Simulation summary

CCHCHC* on O-precovered Rh(211), 5.6 O nm⁻², A = 1.07 nm²; rev-vdW-DF2 (remark: the layer rearranges into a higher form than its reference, and a lower one may exist; the search may have missed a lower arrangement of the layer); minimum adsorbate–surface C–Rh distance: 1.99 Å; longest intra-adsorbate C-C bond length: 1.45 Å; d_C–H of the adsorbed species: 1.09 Å